Calculations on the Pt_Si–S_Si complex in diamond cubic silicon (charge -2, C1 symmetry, atom: the defect's S, with 2 Si as neighbours) with DFT-r2SCAN yield an Einstein frequency along the stiffest axis (all other atoms fixed) of 465 cm^-1, a ν̃_E (intermediate-stiffness axis, all other atoms fixed) of 292 cm^-1 and a ν̃_E (softest axis, all other atoms fixed) of 80 cm^-1.